Q: What does PBEsol give for the (110) surface of Fe5Pt2PdNi2 in Pmmm (8.5 Å film)?
A: The surface energy σ is 2.2 J m-2.

Q: What does r2SCAN give for a film, in (10-10) orientation, of Sc3RhAl3Sn2 (slab thickness of about 12 Å, indexed in the ordered cell, Sc atoms nearest the surface replaced with Zr)?
A: The E_vac − EF is 3.8 eV.

Task: estimate the r2SCAN result for a neutral Sn interstitial in PtNi2Sn4 in R-3m (28-atom cell).
Answer: density of states within about 0.4 eV of the Fermi energy 0.341 states/eV per atom

Q: What does mBEEF give for the (10-10) surface of NbPdSi in P-62m (14.8 Å film) (remark: doubtful: it includes the strain energy of another functional's geometry)?
A: The surface energy σ is 2.0 J m-2.

Task: estimate the BEEF-vdW result for a Ti4SnC2P(11-20) slab in No. 187 (film thickness 7.9 Å) (remark: doubtful: it includes the strain energy of another functional's geometry).
Answer: surface energy σ 2.1 J m-2

Task: estimate the r2SCAN result for PdAu3In3Sn3 in No. 156.
Answer: density of states within about 0.2 eV of the Fermi energy 0.334 states/eV per atom

Q: What does PBEsol+DMFT give for the neutral N self-interstitial (N_i) in TaVN in No. 156 (periodic cell with 27 atoms)?
A: The highest long-lived on-site d-electron moment in the paramagnetic (PM) phase is 0.222 μ_B and the instantaneous d-shell moment (maximum over sites) is 1.822 μ_B.

Task: estimate the r2SCAN result for the (110) surface of Mg2GeO4 in Pbam (8.9 Å film).
Answer: IP 5.2 eV

Q: What does r2SCAN give for a Ti4Ru5Sn(110) slab in No. 123 (film thickness 6.5 Å)?
A: The density of states within about 0.2 eV of the Fermi energy is 0.696 states/eV per atom.

Q: What does HSE06 give for a Cs2LaAgI6(10-10) slab in No. 164 (film thickness 21.7 Å)?
A: The IP is 5.7 eV.

Q: What does PBEsol give for HfNiGe2 in No. 31?
A: The density of states within about 0.2 eV of the Fermi energy is 0.388 states/eV per atom.

Task: estimate the r2SCAN result for a ZrSSe(010) slab in No. 62 (film thickness 3.8 Å).
Answer: IP 6.4 eV

Task: estimate the rVV10 result for a sheet of VTeSe4 in C2/m (3 layers).
Answer: average nearest-neighbor distance 2.606 Å, out-of-plane distance between the outermost atoms 15.21 Å and average layer-to-layer distance 6.027 Å

Task: estimate the LDA result for the (100) facet of SrSeO3 (strontium selenite) in No. 11 (film thickness 16.9 Å) (remark: doubtful: it includes the strain energy of another functional's geometry).
Answer: surface energy σ 0.7 J m-2

Q: What does rev-vdW-DF2 give for a neutral Pt interstitial in Y4PtGa3 in P1 (32-atom cell, from the pure elements) (remark: doubtful: it includes the strain energy of another functional's geometry)?
A: The formation enthalpy is 0.0 eV.

Task: estimate the PET-OMat-S (machine-learned potential) result for a neutral vacancy on the Ba sublattice (V_Ba) (3-fold site) in Ba2GaSnP in No. 2 (supercell size: 30 atoms, reference: pure elements).
Answer: formation enthalpy 3.5 eV